Compound	Space group	Functional	Result	expt.
CsLi2PbCl5	#123	r2SCAN+rVV10	lowest optical vibration at Γ 39 cm⁻¹; highest vibration at Γ, with the longitudinal shift 401 cm⁻¹; mean frequency of the polar vibrations 62 cm⁻¹	-
SrFe2Al6Si3	P6/mmm	DFT-r2SCAN	magnetic moment 0.00 μB per atom	-
RbTlIn3Br5	#1	r2SCAN+rVV10	magnetic moment 0.00 μB per atom	-
barium bromoiodide	#62	DFT-r2SCAN	electronic permittivity 3.86	-
bcc niobium	-	DFT-r2SCAN	bulk modulus 175 GPa	bulk modulus = 169 GPa (bcc)
TlI3	C2/m	r2SCAN, of the electrons alone, at long wavelengths	birefringence 2.580; refractive index 3.164	-
Li3Al2Nb3O12	#148	DFT-r2SCAN	formation energy -2.85 eV per atom	-
Hg6CdSb	#139	DFT-r2SCAN	formation energy 0.04 eV per atom	-
LiSn2Sb2	#166	vdW-DF-cx	computed band gap 0.00 eV	-
K2Na2BaSb2	#166	DFT-r2SCAN	formation energy -0.77 eV per atom	-
Ga6S7	#164	DD-RSH-CAM with spin-orbit coupling	computed excess of the least direct gap over the band gap by DD-RSH-CAM 0.00 eV	-
YbIrIn5	#123	anisotropic Eliashberg theory in PBEsol	superconducting temperature by anisotropic Eliashberg theory 0.0 K	-
Ti4WSb	#65	PET-MAD, harmonic (on a structure that the potential relaxed and DFT didn't)	lowest optical phonon at Γ (negative if imaginary) by a learned potential 99 cm⁻¹; highest phonon at Γ without the LO shift by a learned potential 290 cm⁻¹; lowest phonon among the waves that double the cell (negative if imaginary) by a learned potential 40 cm⁻¹; most imaginary phonon (negative, or 0 if there is none) by a learned potential 0 cm⁻¹; top of the phonon spectrum by a learned potential 305 cm⁻¹; mean phonon frequency by a learned potential 189 cm⁻¹	-
ScNiPH	#187	DFT-PBEsol	phonon-limited resistivity at 300 K along the best direction 17.64 μΩ cm; ratio of the highest to the lowest resistivity by direction 1.92; phonon-limited resistivity at 77 K by Ziman's formula 3.26 μΩ cm; rise of the phonon-limited resistivity with temperature at 300 K 0.41 % per K; Drude lifetime of the electrons at 300 K 9.5 fs; plasma energy in PBEsol 4.45 eV	-
Sr4Bi3Te	Pm-3m	DFT-r2SCAN	density 5.81 g/cm³; energy above competing phases 234 meV/atom; cohesive energy 3.08 eV/atom; states at Fermi level 1.38 per eV per atom	-
niobium phosphide	#194	DFT-PBEsol	logarithmic mean energy of the phonons that couple 22.5 meV; product of λ and the phonons' mean square energy 275 meV²	-